Calculated properties

Q: What does r²SCAN give for the (001) Nb$_{2}$Ni$_{7}$ surface (space group C2/m) (11.7 Å thick film)?
A: The specific surface energy is 2.6 J m-2.

Q: What does LDA give for the (100) Cd$_{2}$SSe surface (space group Pmmn) (9.7 Å thick film) (remark: doubtful: it includes the strain energy of another functional's geometry)?
A: The specific surface energy is 0.8 J m-2.

Task: estimate the Stillinger-Weber (force field) result for the (100) Cd$_{2}$ZnS$_{3}$ surface (space group Pmn2$_{1}$) (8.0 Å thick film).
Answer: specific surface energy 1.0 J m-2

Q: What does r²SCAN give for the (110) surface of Sn5Te6 (space group C2/m) (6.2 Å film)?
A: The specific surface energy is 0.2 J m-2.

Task: estimate the r²SCAN result for the (11$\bar{2}$0) Ge$_{2}$HfTiO$_{6}$ surface (space group R3m) (8.4 Å thick film).
Answer: specific surface energy 0.8 J m-2

Task: estimate the PET-OMAD-S (machine-learned potential) result for the (001) Ti$_{3}$Rh surface (space group Cmcm) (4.4 Å thick film).
Answer: specific surface energy 1.9 J m-2

Q: What does r²SCAN+rVV10 give for the (11-20) surface of Sc4ZnC2Bi (space group P-6m2) (5.0 Å film) (remark: doubtful: it includes the strain energy of another functional's geometry)?
A: The specific surface energy is 1.6 J m-2.

Q: What does r²SCAN give for the (110) Y$_{3}$RhPd$_{2}$InSn$_{2}$ surface (space group Amm2) (3.6 Å thick film)?
A: The specific surface energy is 1.2 J m-2.

Q: What does HSE12s give for the (001) NiAl$_{12}$ surface (space group Im$\bar{3}$) (11.2 Å thick film) (remark: doubtful: it includes the strain energy of another functional's geometry)?
A: The specific surface energy is 1.0 J m-2.

Q: What does PBEsol give for the (110) surface of Fe3Co2 (space group P4/mmm) (7.9 Å film)?
A: The specific surface energy is 2.7 J m-2.

Task: estimate the PBEsol result for the (110) surface of Mn2Ni4Zn3 (space group C2/m) (9.9 Å film).
Answer: specific surface energy 2.1 J m-2

Task: estimate the LDA+SOC result for the (010) UReB$_{4}$ surface (space group Cmmm) (13.9 Å thick film) (remark: doubtful: it includes the strain energy of another functional's geometry).
Answer: specific surface energy 3.2 J m-2